Computed values

[r2SCAN on PBEsol geometries] Al3Sc (Pm-3m), randomly distributed substitutional Ar on Sc sites, 2.9 defects per 100 lattice sites, i.e. 12% of the Sc sublattice: rough share of the projected density of states at the Fermi level (on Sc) = 67 %, rough share of the projected density of states at the Fermi level (on Al) = 32 %, rough share of the projected density of states at the Fermi level (on Ar) = 1 %